Calculated properties

| crystal | space group | theory | result |
|---|---|---|---|
| rhombohedral Li$_{2}$Ga$_{7}$ | R3m, No. 160 | the study of doping limits (r2SCAN, against HSE06's band edges) | p-type pinning level E$_{pin}$ − E$_{VBM}$ -0.30 eV; depth of the n-type pinning level below the bottom of the conduction band -0.01 eV |
| kesterite Cu2ZnSnSe4 | I-4 | the study of doping limits (r2SCAN, against HSE06's band edges) | p-type pinning level E$_{pin}$ − E$_{VBM}$ 0.12 eV; depth of the n-type pinning level below the bottom of the conduction band 0.17 eV |
| orthorhombic CaTeO$_{4}$ (calcium tellurate) | Pbcn, No. 60 | the study of doping limits (r2SCAN+rVV10, against HSE06's band edges) | p-type pinning level E$_{pin}$ − E$_{VBM}$ 1.63 eV |
| orthorhombic InSbO$_{4}$ (indium antimonate) | Cmmm, No. 65 | the study of doping limits (r2SCAN+rVV10, against HSE06's band edges) | p-type pinning level E$_{pin}$ − E$_{VBM}$ 1.89 eV; depth of the n-type pinning level below the bottom of the conduction band -1.26 eV |
| MgZn2S3 | Cc | the study of doping limits (r2SCAN+rVV10, against HSE06's band edges) | p-type pinning level E$_{pin}$ − E$_{VBM}$ -0.06 eV; depth of the n-type pinning level below the bottom of the conduction band 0.24 eV |
| CdBe4Te5 | I-4 | the study of doping limits (r2SCAN+rVV10, against HSE06's band edges) | p-type pinning level E$_{pin}$ − E$_{VBM}$ -0.71 eV; depth of the n-type pinning level below the bottom of the conduction band 0.896 eV |
| BaTiTeO6 | P-31c | the study of doping limits (r2SCAN, against HSE06's band edges) | p-type pinning level E$_{pin}$ − E$_{VBM}$ 2.11 eV |
| tetragonal CuHgInTe$_{3}$ | I$\bar{4}$2d, No. 122 | the study of doping limits (r2SCAN+rVV10, against HSE06's band edges) | p-type pinning level E$_{pin}$ − E$_{VBM}$ -0.01 eV; depth of the n-type pinning level below the bottom of the conduction band 0.21 eV; lesser of the p-type doping limit above E$_{V}$ and the n-type doping limit below E$_{C}$ -0.01 eV |
| orthorhombic ZnAlON | Pmn2$_{1}$, No. 31 | the study of doping limits (r2SCAN, against HSE06's band edges) | p-type pinning level E$_{pin}$ − E$_{VBM}$ 2.05 eV |
| Na2Sn3O7 | Pnma | the study of doping limits (r2SCAN, against HSE06's band edges) | p-type pinning level E$_{pin}$ − E$_{VBM}$ 1.63 eV; depth of the n-type pinning level below the bottom of the conduction band 0.02 eV |
| tetragonal strontium tungsten oxide | - | the study of doping limits (r2SCAN, against HSE06's band edges) | p-type pinning level E$_{pin}$ − E$_{VBM}$ 1.25 eV |
| rhombohedral Mg$_{3}$Nb$_{2}$O$_{8}$ | R$\bar{3}$m, No. 166 | the study of doping limits (r2SCAN, against HSE06's band edges) | p-type pinning level E$_{pin}$ − E$_{VBM}$ 2.59 eV |
| orthorhombic K$_{2}$C$_{2}$O$_{4}$ (potassium ethanedioate) | Pbam, No. 55 | the study of doping limits (r2SCAN+rVV10, against HSE06's band edges) | p-type pinning level E$_{pin}$ − E$_{VBM}$ 1.14 eV |
| monoclinic ordered As$_{2}$Te$_{1.5}$Se$_{1.5}$ | Cm, No. 8 | the study of doping limits (r2SCAN+rVV10, against HSE06's band edges) | p-type pinning level E$_{pin}$ − E$_{VBM}$ -0.03 eV; lesser of the p-type doping limit above E$_{V}$ and the n-type doping limit below E$_{C}$ -0.03 eV |
| orthorhombic Ag$_{2}$GeS$_{3}$ | Cmc2$_{1}$, No. 36 | the study of doping limits (r2SCAN, against HSE06's band edges) | p-type pinning level E$_{pin}$ − E$_{VBM}$ -0.18 eV |
| trigonal Bi$_{2}$Mg$_{4}$O$_{9}$ | P3c1, No. 158 | the study of doping limits (r2SCAN, against HSE06's band edges) | p-type pinning level E$_{pin}$ − E$_{VBM}$ 1.27 eV; depth of the n-type pinning level below the bottom of the conduction band -0.85 eV |
| monoclinic LiMgBO$_{3}$ (lithium magnesium borate) | C2/c, No. 15 | the study of doping limits (r2SCAN, against HSE06's band edges) | p-type pinning level E$_{pin}$ − E$_{VBM}$ 1.73 eV; depth of the n-type pinning level below the bottom of the conduction band 2.00 eV |
| monoclinic AgGeSiP$_{3}$ | Cc, No. 9 | the study of doping limits (r2SCAN, against HSE06's band edges) | p-type pinning level E$_{pin}$ − E$_{VBM}$ -0.26 eV |
| monoclinic Hg$_{2}$CdTe$_{3}$ | Cc, No. 9 | the study of doping limits (r2SCAN+rVV10, against HSE06's band edges) | p-type pinning level E$_{pin}$ − E$_{VBM}$ -0.32 eV; depth of the n-type pinning level below the bottom of the conduction band -0.43 eV |
| cubic MoSI | F$\bar{4}$3m, No. 216 | the study of doping limits (r2SCAN, against HSE06's band edges) | p-type pinning level E$_{pin}$ − E$_{VBM}$ -0.47 eV; depth of the n-type pinning level below the bottom of the conduction band -0.501 eV |
| orthorhombic CsCuSe$_{4}$ | P2$_{1}$2$_{1}$2$_{1}$, No. 19 | the study of doping limits (r2SCAN+rVV10, against HSE06's band edges) | p-type pinning level E$_{pin}$ − E$_{VBM}$ -0.40 eV |
| monoclinic KBiO$_{2}$ | C2/c, No. 15 | the study of doping limits (r2SCAN, against HSE06's band edges) | p-type pinning level E$_{pin}$ − E$_{VBM}$ 0.31 eV |
| monoclinic C$_{6}$H$_{4}$SBr$_{2}$ | P2$_{1}$/c, No. 14 | the study of doping limits (r2SCAN+rVV10, against HSE06's band edges) | p-type pinning level E$_{pin}$ − E$_{VBM}$ -0.20 eV; depth of the n-type pinning level below the bottom of the conduction band 2.40 eV |
| SrSn2O3 | Pcca | the study of doping limits (r2SCAN+rVV10, against HSE06's band edges) | p-type pinning level E$_{pin}$ − E$_{VBM}$ 0.43 eV |
| monoclinic La$_{2}$O$_{2}$(O$_{2}$) | C2/m, No. 12 | the study of doping limits (r2SCAN, against HSE06's band edges) | p-type pinning level E$_{pin}$ − E$_{VBM}$ 0.52 eV |
| orthorhombic KCuZrTe$_{3}$ | Cmcm, No. 63 | the study of doping limits (r2SCAN+rVV10, against HSE06's band edges) | p-type pinning level E$_{pin}$ − E$_{VBM}$ -0.66 eV |
| orthorhombic ZnBe$_{2}$Te$_{3}$ | Imm2, No. 44 | the study of doping limits (r2SCAN+rVV10, against HSE06's band edges) | p-type pinning level E$_{pin}$ − E$_{VBM}$ -0.90 eV; depth of the n-type pinning level below the bottom of the conduction band 0.83 eV |
| monoclinic LuTa$_{3}$O$_{9}$ | P2$_{1}$/m, No. 11 | the study of doping limits (r2SCAN, against HSE06's band edges) | p-type pinning level E$_{pin}$ − E$_{VBM}$ 1.36 eV; depth of the n-type pinning level below the bottom of the conduction band -0.24 eV |
| wurtzite MgTe | P63mc | the study of doping limits (r2SCAN, against HSE06's band edges) | p-type pinning level E$_{pin}$ − E$_{VBM}$ 0.13 eV; depth of the n-type pinning level below the bottom of the conduction band -0.06 eV |
| monoclinic NaSbO$_{2}$ (sodium metaantimonite) | C2/c, No. 15 | the study of doping limits (r2SCAN, against HSE06's band edges) | p-type pinning level E$_{pin}$ − E$_{VBM}$ 0.85 eV; depth of the n-type pinning level below the bottom of the conduction band 0.17 eV |
| triclinic Cu$_{2}$ZnGeTeS$_{3}$ | P1, No. 1 | the study of doping limits (r2SCAN, against HSE06's band edges) | p-type pinning level E$_{pin}$ − E$_{VBM}$ 0.10 eV; depth of the n-type pinning level below the bottom of the conduction band 0.84 eV |
| Cu2ZnSiTe4 | I-4 | the study of doping limits (r2SCAN+rVV10, against HSE06's band edges) | p-type pinning level E$_{pin}$ − E$_{VBM}$ -0.11 eV; depth of the n-type pinning level below the bottom of the conduction band 0.85 eV |